Within DFT-PBEsol, InAl3As3Sb (P3m1) is found to have a hole mass (harmonic mean over directions) of 0.179 m_e, a shear modulus (Hill average) of 31.46 GPa, a Young's modulus (Hill average) of 80.72 GPa, an elastic constant C11 of 107.4 GPa and an elastic constant C12 of 42.95 GPa. Within r2SCAN+rVV10, SnBi4S7 (P-3m1) (remark: doubtful) is found to have a hole mass (harmonic mean over directions) of 0.687 m_e.